Simulation summary

Crystal  Case  Theory  Shortest V-Si distance [Å]
gaseous V(SiH3)3⁻  quartet, rearranged, anion of: tris(silyl)vanadium  ωB97X-D3(BJ)  2.555